First-principles data

Ag_Zr in ferroelectric orthorhombic ZrO₂ was studied in HSE, where its emission width at 300 K (electron capture at charge -2) equals 0.68 eV.
H_O in ordered Hf₀.₅Zr₀.₅O₂ (space group P1̄, #2) (ordered alloy, host site 2i (neighbors: 1 × Hf, 2 × Zr, 1 × O, ⟨d⟩ = 2.20 Å)) was studied in DD-RSH-CAM (remark: the carriers may be the host's own; a charge may not be stable; this method missed its lab check on levels), where its emission width at 300 K (hole capture at charge 0) equals 0.65 eV.
Within DD-RSH-CAM, Zr_Al in alpha-Al₂O₃ (remark: this method missed its lab check on levels) is found to have an emission width at 300 K (hole capture at charge 0) of 0.81 eV.
Within DD-RSH-CAM, O_F in rutile MgF₂ (remark: this method missed its lab check on levels) is found to have an emission width at 300 K (hole capture at charge -1) of 0.91 eV.
Rh_Si in 4H-SiC (space group P6₃mc, #186) (Wyckoff 2b site, 4-fold coordinated by C, mean neighbour distance 1.89 Å) was studied in HSE, where its emission width at 300 K (hole capture at charge 0) equals 0.41 eV.
Within DD-RSH-CAM, Fe_Ga in CuAu-ordered Ga₀.₅Al₀.₅As (chemically ordered alloy) (remark: this method missed its lab check on levels) is found to have an emission width at 300 K (electron capture at charge 0) of 0.21 eV.
Within DD-RSH-CAM, Al_Si in alpha-Si₃N₄ (Wyckoff position 6c, coordinated by 4 N at an average distance of 1.73 Å) (remark: a lower state may be missing; this method missed its lab check on levels) is found to have an emission width at 300 K (electron capture at charge 0) of 0.73 eV.
Bi_S in 2H-WS₂ (space group P6₃/mmc, #194) was studied in DD-RSH-CAM (remark: this method missed its lab check on levels), where its emission width at 300 K (electron capture at charge 0) equals 0.17 eV.
Interstitial Cr in InAl7N8 (space group Cm) (an ordered alloy) was studied in DD-RSH-CAM (remark: a lower state may be missing; this method missed its lab check on levels), where its emission width at 300 K (electron capture at charge +3) equals 0.72 eV.
Interstitial O in wurtzite AlN (space group P63mc) was studied in DD-RSH-CAM (remark: a lower state may be missing; this method missed its lab check on levels), where its emission width at 300 K (electron capture at charge +1) equals 0.84 eV.
Within HSE, Ru_Al in ordered In₀.₇₅Al₀.₂₅As (space group P4̄3m, #215) (chemically ordered alloy) is found to have an emission width at 300 K (hole capture at charge 0) of 0.24 eV.
Fe_Ga in monoclinic Ga₂O₃ (4i Wyckoff site, 6 O neighbours, mean distance 2.00 Å) was studied in HSE (remark: this method missed its lab check on levels), where its emission width at 300 K (hole capture at charge -1) equals 0.66 eV.